Simulation summary

According to PBEsol on rescaled r2SCAN geometries, a free-standing (0001) slab, 0.65 nm thick, of Os [P6_3/mmc, no. 194] (3 atomic layers, with 7.7 O atoms/nm² adsorbed in an ordered layer on the top face) (remark: not checked against measurements) has an adsorption energy per O atom (against ½ O2, negative if bound, without zero-point energy) of -2.56 eV.
At the HSE level, substitutional La on the Si site in an a-HfO2/a-SiO2 stack between TiN(001) electrodes with an excess of 1.7 O per nm² (3.5 Å from the electrode's outer plane at interface 2 (with the amorphous SiO2), in the amorphous SiO2, at a site bonded to 4 O, 8.6×10¹³ per cm²) (remark: one site in one model; the defect moves or rebonds away from this site; includes another atom's leaving its site; a hybrid's energy for a metal is a doubtful reference; not checked against measurements) shows a formation energy at the electrode's Fermi level (against double hcp La and Si) of -0.99 eV.
According to HSE06//r2SCAN+rVV10, the reaction S(g) → S(surface) on initially clean Si(100)-p(2×2) with buckled dimers after adsorption of 1.7 S atoms per nm² (1.18 nm² cell) (remark: r2SCAN+rVV10 missed its lab check on metals) has a mean reaction energy (from zero up to this coverage) of -4.77 eV.
According to r²SCAN, a free-standing (100) slab, 1.28 nm thick, of NiSi [Pnma, no. 62] (20 atomic layers, both faces Si-terminated and cut 0.87 Å above the next Ni layer, with 5.4 N atoms/nm² adsorbed in an ordered layer on the top face) (remark: partly reconstructed from the ideal cut; magnetic here, unlike the bulk, perhaps spuriously) has a height of N above the film's highest atom of 0.35 Å, a shortest distance from adsorbed N to Si of 1.79 Å and a shortest distance from adsorbed N to Ni of 1.97 Å.
At the r²SCAN level, a single interstitial W atom in a-Si2N2O (charge +3, mean over cells' lowest sites) (remark: a learned potential made the glass; the guest binds to a flaw of the glass in some cells) shows a Bader charge of W of 1.73 e and a net spin moment of 1 μB.
At the r²SCAN level, a free-standing 0.39 nm thick (111) film of HfN [Fm-3m] (3 atomic layers, both faces Hf-terminated, 300 K, current along [10-1]) (remark: not checked against measurements; magnetic here, unlike the bulk, perhaps spuriously) shows a ballistic conductance per width of 5.05 G₀/nm, a ballistic conductance per cross-sectional area of 1.00 ×10¹⁵ S/m², a ratio to the bulk's ballistic conductance per area of 0.868, a ratio to the bulk's conductivity (at the same constant relaxation time) of 0.481 and a share of the ballistic conductance in the majority spin channel of 19 %.
According to LC-ωPBE-D3(BJ)/SMD//B3LYP-D4 with no outer waters, the aqueous conversion of [VO(C6H5O7)(OH)(H2O)]⁻ (distorted octahedral, singlet, ligand bound by 1 alcohol O and 2 carboxyl O, protonated at carboxyl O) to [VO(C6H6O7)(OH)2]⁻ (trigonal bipyramidal, singlet, ligand bound by 1 alcohol O and 1 carboxyl O, protonated at carboxyl O ×2) (balanced by liquid water; ligand, in any protonation state: citrate) (remark: not checked against measurements) has a standard Gibbs energy change at 25 °C of 4.0 kJ/mol.
According to r2SCAN with half a core hole, an O atom (neighbours Ga at 1.79 Å (which has 4 O), Zn at 1.94 Å (5 O), Ga at 1.97 Å (6 O)) in amorphous Ga-Zn-O with Ga:Zn = 5:1 (defect-free, quenched sample 3, 1 eV broadening, energy scale calibrated to ZnO's measured peak) (remark: such values missed their lab check; a learned potential made the glass) has an onset of the O K-edge absorption (where the cross-section reaches 0.25 Mb) of 532.24 eV, a centroid of the O K-edge absorption (over 528 to 548 eV) of 539.33 eV, a peak energy of the O K-edge absorption (1st of 4 peaks) of 535.5 eV, a peak energy of the O K-edge absorption (2nd of 4 peaks) of 537.8 eV, a peak energy of the O K-edge absorption (3rd of 4 peaks) of 539.9 eV and a peak energy of the O K-edge absorption (4th of 4 peaks) of 541.7 eV.